First-principles data

HSE06 run on NbNiCo₄ (F-43m) finished: DOS within ~0.2 eV of EF = 0.612 states/eV per atom, spin polarization near the Fermi level = -52.61 %, max. atomic spin moment ms = 2.105 μB